Calculated properties

We ran B3LYP on cubic aluminum arsenide and found that its electronic permittivity is 8.10. In the lab, AlAs (F-43m) shows an electronic permittivity of 8.2 (zinc-blende).
When calciotantite (CaTa4O11) is calculated with B3LYP, the electronic permittivity is 4.44.
When jamesonite Pb4FeSb6S14 is calculated with LDA, the electronic permittivity is 22.0.
We ran RPBE on BaY2ZnO5 in Pnma and found that its electronic permittivity is 4.49.
We ran r²SCAN on strontium gallate in P2_1/c and found that its electronic permittivity is 3.17.
We ran PBE0 on hexagonal perovskite Ba5Nb4O15 and found that its electronic permittivity is 4.33.
We ran PBEsol+U on Ba2CoWO6 in Fm-3m (remark: on the crystal relaxed again in that) and found that its electronic permittivity is 5.18.
We ran GGA-PBEsol on fluorite-type strontium fluoride and found that its electronic permittivity is 2.29. Experimentally, SrF2 (Fm-3m) has an electronic permittivity of 2.07 (fluorite, 80 K).